Simulation summary

- ScMgGa4 (Immm): r2SCAN interband ε2 (0.5 eV) 41, interband ε2 (0.75 eV) 51, interband ε2 (1 eV) 44, interband ε2 (1.25 eV) 42, interband ε2 (1.5 eV) 41, interband ε2 (2 eV) 34
- alpha-(UO₂)₂(C₂O₄)(OH)₂·2H₂O: r2SCAN+rVV10 nearest neighbours (H–O) 0.98 Å, nearest neighbours (C–O) 1.24 Å, nearest neighbours (U–O) 1.78 Å
- SnV₂C (R-3m), 119Sn Mössbauer spectroscopy: r2SCAN isomer shift against CaSnO3 or SnO2 (Sn) 2.01 mm/s, quadrupole splitting (Sn) 2.29 mm/s, field gradient Vzz (Sn) -27.6 ×10²¹ V/m², field gradient's asymmetry (Sn) 0.00
- V₃CsBr₁₂ (R3c): r2SCAN+U+rVV10 nearest neighbours (V–Br) 2.30 Å, nearest neighbours (Cs–Br) 3.63 Å
- NiCs₂P₂ (Cmcm): r2SCAN+rVV10 electron mass (along a) 0.62 m_e, electron mass (along c) 0.79 m_e, electron mass (along b) 0.88 m_e
- Ru₆YP₄ (P-6m2): r2SCAN permittivity at 633 nm (ε1) 6.2, permittivity at 633 nm (ε2) 22
- NiTaO₉P₂ (Pnma): r2SCAN+U formation energy -2.3 eV per atom
- SnAcKO₄ (I4mm): r2SCAN shifted to the HSE06 gap refractive index at 589 nm (across c) 1.93, refractive index at 589 nm (along c) 1.96
- SnCaGe (P3m1): r2SCAN mean Bader charge (Ca) 1.39 e, mean Bader charge (Sn) -0.37 e, mean Bader charge (Ge) -1.02 e
- Na₃Y₃B₄O₁₂ (P6₃mc): r2SCAN field gradient Vzz (Na) -0.82 ×10²¹ V/m², field gradient's asymmetry (Na) 0.29, quadrupole coupling size (Na) 2.06 MHz, highest NQR line (Na) 1.04 MHz, field gradient Vzz (Y) 7.33 ×10²¹ V/m², field gradient's asymmetry (Y) 0.64
- PrSi₂ (I4₁/amd): r2SCAN volume 21 Å³ per atom
- InNi₄Ca (F-43m): r2SCAN magnetic moment 0.1 μB per atom